Simulation summary

Compound; System; Theory; Remark; Local s spin magnetization inside the PAW sphere [electrons]; l = 1 projected spin population in the atom's PAW augmentation sphere [electrons]; l = 2 spin population in the atom's PAW augmentation sphere [electrons]
InGaZnO4 in the amorphous phase; "Zn atom (neighbours O at 1.89, 1.89 and 2.12 Å; H at 1.65 Å; nearest metal Ga at 2.89 Å; 1.65 Å from the defect) at an O vacancy holding one H (charge 0; as H on metal; the missing O was bonded to 2 Ga and 1 Zn; nearest metals Ga at 1.7 Å, Ga at 1.8 Å, Zn at 2.0 Å, Zn at 3.8 Å and In at 3.8 Å)"; r2SCAN meta-GGA; "a learned potential made the glass; it may ionize in a larger cell; this form is never the stable one in HSE06"; 0.008; 0.014; 0.012